Formula  Case  Functional  Result
gas-phase oxidative addition Mo(CH2CHCH2)Cp(CO) + H2 → MoH2(CH2CHCH2)Cp(CO)  -  ωB97X-D3(BJ)  q(Mo) (Hirshfeld, reactant 1) 0.43 e; length of the reacting H–H bond in the second reactant 0.76 Å; Mayer bond order of the reactive hydrogen–hydrogen bond in reactant 2 1.00
the gas-phase reaction Mo(CO)5 + SiH3NHSiH3 → MoH(N(SiH3)2)(CO)5  second reactant: a molecular model of an imide bridge; surface modeled: silicon nitride  ωB97X-D3(BJ)  q(Mo) (Hirshfeld, reactant 1) 0.27 e; length of the hydrogen–nitrogen bond that reacts in the second reactant 1.01 Å; Mayer bond order in reactant 2 of the H–N bond involved in the reaction 0.91
gas-phase addition of HCHO to MoO2F2 to form Mo(HCOO)(OH)F2  -  ωB97X-D3(BJ)  q(Mo) (Hirshfeld, reactant 1) 1.10 e; length of the hydrogen–carbon bond that reacts in the second reactant 1.12 Å; Mayer bond order in reactant 2 of the H–C bond involved in the reaction 0.94
the gas-phase addition MoOCl3 + SiH4 → Mo(SiH3)(OH)Cl3  -  ωB97X-D3(BJ)  q(Mo) (Hirshfeld, reactant 1) 0.76 e; length of the hydrogen–silicon bond that reacts in the second reactant 1.48 Å; Mayer bond order in reactant 2 of the H–Si bond involved in the reaction 0.96
gas-phase reaction MoOCl4 + Si(OH)2(OSiH3)2 → Mo(OSi(OH)(OSiH3)2)(OH)Cl4  second reactant: a molecular model of a geminal silanol; surface modeled: silica  ωB97X-D3(BJ)  q(Mo) (Hirshfeld, reactant 1) 0.82 e; length of the hydrogen–oxygen bond that reacts in the second reactant 0.96 Å; Mayer bond order in reactant 2 of the H–O bond involved in the reaction 0.93
gas-phase oxidative-addition pathway from Mo(CO)5 + CH3OH to MoH(CH3O)(CO)5  -  ωB97X-D3(BJ)  q(Mo) (Hirshfeld, reactant 1) 0.27 e; length of the oxygen–hydrogen bond that reacts in the second reactant 0.96 Å; Mayer bond order in reactant 2 of the O–H bond involved in the reaction 0.98; q_Hirshfeld(O) in reactant 2 -0.26 e
gas-phase addition of CH3OH to MoO2F2 to form Mo(OHCH2O)(OH)F2  -  ωB97X-D3(BJ)  q(Mo) (Hirshfeld, reactant 1) 1.10 e; length of the hydrogen–carbon bond that reacts in the second reactant 1.10 Å; Mayer bond order in reactant 2 of the H–C bond involved in the reaction 0.99
gas-phase addition of SiH4 to MoO2F2 to form MoH(O)(SiH3O)F2  -  ωB97X-D3(BJ)  q(Mo) (Hirshfeld, reactant 1) 1.10 e; length of the silicon–hydrogen bond that reacts in the second reactant 1.48 Å; Mayer bond order in reactant 2 of the Si–H bond involved in the reaction 0.96; q_Hirshfeld(Si) in reactant 2 0.29 e
the gas-phase addition MoO2I2 + HCHO → Mo(HCOO)(OH)I2  -  ωB97X-D3(BJ)  q(Mo) (Hirshfeld, reactant 1) 0.75 e; length of the hydrogen–carbon bond that reacts in the second reactant 1.12 Å; Mayer bond order in reactant 2 of the H–C bond involved in the reaction 0.94
gas-phase oxidative addition MoCp(CO)(NO) + CH3OH → MoH(CH3O)Cp(CO)(NO)  -  ωB97X-V  q(Mo) (Hirshfeld, reactant 1) 0.43 e
gas-phase addition of H2 to MoO2I2 to form Mo(OH)2I2  -  ωB97X-D3(BJ)  q(Mo) (Hirshfeld, reactant 1) 0.75 e; length of the reacting H–H bond in the second reactant 0.76 Å; Mayer bond order of the reactive hydrogen–hydrogen bond in reactant 2 1.00
gas-phase oxygen atom transfer reaction MoI4 + N2O → MoOI4 + N2  -  ωB97X-D3(BJ)  q(Mo) (Hirshfeld, reactant 1) 0.34 e; length of the nitrogen–oxygen bond that reacts in the second reactant 1.18 Å; Mayer bond order in reactant 2 of the N–O bond involved in the reaction 1.74; Hirshfeld charge of the reacting N atom in the second reactant 0.22 e
the gas-phase addition MoO2I2 + HCl → MoO(OH)ClI2  -  ωB97X-D3(BJ)  q(Mo) (Hirshfeld, reactant 1) 0.75 e; length of the hydrogen–chlorine bond that reacts in the second reactant 1.28 Å; Mayer bond order in reactant 2 of the H–Cl bond involved in the reaction 0.99
gas-phase addition of H2 to MoO2I2 to form MoH(O)(OH)I2  -  ωB97X-D3(BJ)  q(Mo) (Hirshfeld, reactant 1) 0.75 e; length of the reacting H–H bond in the second reactant 0.76 Å; Mayer bond order of the reactive hydrogen–hydrogen bond in reactant 2 1.00
gas-phase addition of SiH2Cl2 to MoOCl4 to form Mo(SiH2ClO)Cl5  -  ωB97X-D3(BJ)  q(Mo) (Hirshfeld, reactant 1) 0.82 e; length of the silicon–chlorine bond that reacts in the second reactant 2.04 Å; Mayer bond order in reactant 2 of the Si–Cl bond involved in the reaction 1.18; q_Hirshfeld(Si) in reactant 2 0.35 e
gas-phase oxidative addition MoCp(CO)(NO) + H2O → MoHCp(OH)(CO)(NO)  -  ωB97X-V  q(Mo) (Hirshfeld, reactant 1) 0.43 e